Calculated properties

| Formula | Space group | System | Functional | Remark | Result |
|---|---|---|---|---|---|
| w-GaN:Gd with Gd at 8.33% of cation sites | - | (0001) growth plane, -2% biaxial strain, one quasi-random Ga₄₄Gd₄N₄₈ simulation cell, free of domain walls | LDA | not checked against measurements | piezoelectric tensor element e33 0.73 C/m2; piezoelectric tensor element e31 -0.66 C/m2; piezoelectric tensor element e15 -0.45 C/m2; effective thin-film piezoelectric coefficient e31,f -0.90 C/m2 |
| C-alloyed polar Pca2₁ ZrO₂ with C on 6.25% of cation sites | - | fully relaxed, single Zr₃₀C₂O₆₄ SQS | LDA | not checked against measurements | mean high-frequency relative permittivity 5.32 |
| rutile TiO₂ | - | fluorine-for-oxygen substitution (FO), charge 0, spin 1/2, about Cs symmetry, nucleus: O with 3 Ti at 1.88 to 1.98 Å, 1.98 Å from the atom with the most spin | DD-PBE0 on HSE06 geometries | - | isotropic hyperfine interaction with the oxygen-17 nucleus 6.70 MHz; A_dip(¹⁷O) (A∥ = A_iso + 2A_dip) -3.60 MHz; Voronoi spin population of the atom 0.018 electrons |
| aqueous conversion of [RuF3(OH)(H2O)2]⁻ (octahedral, doublet) to [RuF3(OH)]⁻ (square planar, quartet) | - | liquid water as the balancing species | LC-ωPBE-D3(BJ)/SMD//B3LYP-D4 with no outer waters | not checked against measurements | standard Gibbs energy change (ΔG°, 25 °C) 1.5 kJ/mol |
| amorphous SiO₂ surface with an OH density of 4.1 nm⁻² | - | inhibitor layer of butanoic acid (bound by nPrCOOH + OH* → C4H7O2* + H2O), surface cell area 1.45 nm² | HSE06-D3(BJ)//r²SCAN+rVV10 | r2SCAN+rVV10 missed its lab check on layers' densities and losses; one patch of a glass that a learned potential made; the slab has a lower form | reaction energy per added molecule from 0 to 0.7 per nm² -0.38 eV; reaction energy per added molecule from 0.7 to 1.4 per nm² -0.02 eV; reaction energy per added molecule from 1.4 to 2.1 per nm² 0.14 eV; reaction energy per added molecule from 2.1 to 2.8 per nm² -0.07 eV; reaction energy per added molecule from 2.8 to 3.4 per nm² 0.15 eV; reaction energy per added molecule from 3.4 to 4.1 per nm² 0.52 eV |
| wurtzite GaN | P6₃mc | potassium-for-gallium substitution (KGa), net magnetization 0 μB (q = +2), 1 μB (q = +1) | HSE06 | the spin is unsure; may be a broken-symmetry spin state; other motions may carry the capture; such barriers missed their lab check, and real ones can be far lower | Marcus barrier for conduction-band electron capture by the +2 charge state 2.22 eV |
| gas-phase dissociation Zn(OH)(hfac)⁻ → Zn(hfac) + OH⁻ | - | hfac: hexafluoroacetylacetonato | ωB97M-V//ωB97X-D3(BJ) | not checked against measurements | dissociation energy (T = 0 K) 4.43 eV |
| InAs:Te (F-43m, N_Te = 2.8×10²⁰ cm⁻³, 1.56% of As sites) | - | periodically arranged neutral impurities, cell dimensions from r2SCAN+rVV10 for the undoped crystal, no spin-orbit interaction | LAK on r²SCAN geometries | the same calculation in HSE06 missed its lab check; the sampled k-points may miss some valleys | EF − EV 1.661 eV; increase in the optical absorption threshold energy 1.153 eV; electron effective mass from the plasma frequency 0.243 m₀; bare free-carrier plasmon energy 1.26 eV |
| a-In-Ga-O (cation ratio In:Ga = 1:1) | - | O atom (bonded to 1 In and 2 Ga; 3.71 Å from the defect) at an O vacancy holding one H (charge +1; as H on metal; the missing O was bonded to 1 In and 3 Ga; nearest metals Ga at 1.8 Å, In at 2.0 Å, Ga at 2.5 Å, Ga at 2.7 Å and Ga at 3.0 Å) | r2SCAN | such values missed their lab check; a learned potential made the glass | ¹⁷O quadrupole coupling C_Q (eQV_zz/h) 4.02 MHz; electric-field-gradient (EFG) asymmetry η 0.56 |
| amorphous In-Ga oxide (In:Ga = 2:1) | - | O atom (of those within 4 Å) whose 1s level changes most at an O vacancy holding one H (charge +1) | r2SCAN | such values missed their lab check; a learned potential made the glass; some sites include a lasting rearrangement of the glass | absolute value of C_Q(¹⁷O), averaged over 5 sites 4.00 MHz; smallest absolute ¹⁷O NQCC (C_Q) of 5 oxygen sites 2.74 MHz; ¹⁷O NMR quadrupolar coupling magnitude abs(C_Q), highest of 5 sites 5.15 MHz; variability (1 SD) in the magnitude of the ¹⁷O QCC (C_Q) across 5 sites 1.12 MHz |
| Si(100)-(2×1), with one F on each dimer atom | - | etch step (*Ge)(*Si)(*SiF)SiF + HF(g) → (*Si)(*SiF)SiF2 + *GeH (HF breaking the Si-Ge back bond; Ge in place of one of the site's Si neighbours), 1.18 nm² cell | HSE06-D3(BJ)//r²SCAN+rVV10 with a ωB97M-V cluster correction | r2SCAN+rVV10 missed its lab check on barriers | intrinsic activation barrier (referenced to the adsorbed reactants) 1.59 eV; E(TS) − E(separated reactants) 1.26 eV; reverse activation energy 1.83 eV |
| substitutional Ni on Ru sites at the Σ3 (111)[11̄0] STGB in CsCl-structured RuAl | - | GB solute coverage = 3.24 atoms nm⁻² | r²SCAN + Landauer transport | this method missed its lab check on pure metals' clean boundaries; the solute hardly binds there; the solute's site lies off the boundary plane; may not be converged | ΔRA relative to the clean boundary -0.32 fΩ m²; specific resistance (resistance × area) 1.19 fΩ m²; mean reflection coefficient for electrons 62.2 %; Landauer G/A 0.5239 ×10¹⁵ S/m² |
| low-density amorphous InGaZnO₄ (5.53 g/cm³) | - | O vacancy holding one H (charge 0; as H on metal; the missing O was bonded to 1 In and 2 Zn; nearest metals Zn at 1.3 Å, Zn at 2.1 Å, In at 2.1 Å, Ga at 3.1 Å and Zn at 3.7 Å) | r2SCAN | not checked against measurements; a learned potential made the glass; it may ionize in a larger cell; this form is never the stable one in HSE06 | square root of the second central moment of the full EPR spectrum due to In, Ga and H hyperfine interactions 412.0 mT; square root of the second central moment of the full EPR spectrum due to In, Ga and H hyperfine interactions without the nucleus contributing most 38.4 mT; spin participation number divided by the number of atoms in the cell (N ≈ 170) 0.048 |
| amorphous HfO₂ surface with an OH density of 6.7 nm⁻² | - | reaction C3H9OSi* + H2O → C3H10OSi + OH* at a full inhibitor layer of methoxytrimethylsilane (bound by SiMe3(OMe) + H* → SiC3H9* + CH4O; 2.5 per nm²), surface cell area 1.19 nm² | r²SCAN+rVV10 | one patch of a glass that a learned potential made | length of the new O-Hf bond in the product 1.95 angstrom |
| gas-phase dissociation AuCl(CNMe) → Au(CNMe) + Cl | - | CNMe: methyl isocyanide | CCSD(T)//ωB97X-D3(BJ) | not checked against measurements | bond dissociation energy D_0 4.73 eV |
| gaseous acetaldehyde (MeCHO) | - | C atom (bonded to H, O and C), isolated molecule | r²SCAN+rVV10 | - | C-H bond distance 1.11 angstrom; C-O bond distance 1.20 angstrom; r(C-C) 1.50 angstrom |